First-principles data

Crystal, Symmetry, Functional, Result
AuAg2Ca8, "C2/m, no. 12", DFT (r2SCAN), absorptive part of the interband relative permittivity at 0.5 eV 87; absorptive part of the interband relative permittivity at 0.75 eV 50; absorptive part of the interband relative permittivity at 1 eV 27; absorptive part of the interband relative permittivity at 1.25 eV 16; absorptive part of the interband relative permittivity at 1.5 eV 11; absorptive part of the interband relative permittivity at 2 eV 5.4
Au2Ba3, "R-3m, no. 166", r2SCAN+rVV10, absorptive part of the interband relative permittivity at 3 eV 0.84; absorptive part of the interband relative permittivity at 5 eV 4.7
Ga2Au2Ni, "P2_1/m, no. 11", DFT (r2SCAN), absorptive part of the interband relative permittivity at 0.5 eV 83; absorptive part of the interband relative permittivity at 0.75 eV 67; absorptive part of the interband relative permittivity at 1 eV 39; absorptive part of the interband relative permittivity at 1.25 eV 33; absorptive part of the interband relative permittivity at 1.5 eV 28; absorptive part of the interband relative permittivity at 2 eV 21
SnPd6Ba2B, "R-3m, no. 166", DFT (r2SCAN), absorptive part of the interband relative permittivity at 3 eV 8.4; absorptive part of the interband relative permittivity at 5 eV 5.1
CeAm2N3, Immm, DFT (r2SCAN), absorptive part of the interband relative permittivity at 3 eV 7.7; absorptive part of the interband relative permittivity at 5 eV 4.0
BiGaIn3, "P2_1/m, no. 11", r2SCAN+rVV10, absorptive part of the interband relative permittivity at 3 eV 12; absorptive part of the interband relative permittivity at 5 eV 2.3
ZnPt3Si5, "C2/c, no. 15", DFT (r2SCAN), absorptive part of the interband relative permittivity at 0.5 eV 76; absorptive part of the interband relative permittivity at 0.75 eV 36; absorptive part of the interband relative permittivity at 1 eV 21; absorptive part of the interband relative permittivity at 1.25 eV 15; absorptive part of the interband relative permittivity at 1.5 eV 12; absorptive part of the interband relative permittivity at 2 eV 9.5
Nd2Te5, "Cmcm, no. 63", r2SCAN+rVV10, absorptive part of the interband relative permittivity at 3 eV 7.4; absorptive part of the interband relative permittivity at 5 eV 10